c-hafnia by r²SCAN -> calculated energy gap 4.30 eV [experimental value: HfO2 (phase not stated): band gap 6.0 eV (gate oxide)]
CaPt₃B₂ (P6/mmm) by SevenNet-l3i5 (machine-learned potential) -> elastic stiffness c44 20.86 GPa, νH 0.401, longitudinal sound velocity vl (polycrystalline) 4.257 km s⁻¹, polycrystalline transverse sound velocity 1.731 km s⁻¹, Debye temperature ΘD from the average sound velocity 240.1 K
CrCo₄ (I4/m) by mBEEF (remark: doubtful) -> D(E) averaged from about 0.4 eV below to about 0.4 eV above EF 0.846 states/eV per atom, spin polarization near the Fermi level -46.16 %, highest spin magnetic moment among all atomic sites 2.650 Bohr magnetons
BiYF6 (Fm-3m) by r²SCAN -> heat of formation -3.44 eV atom⁻¹